ZrMoN2 in P-6m2, +2% biaxial strain in the (0001) plane | PBE | cell volume per atom 12 Å³/atom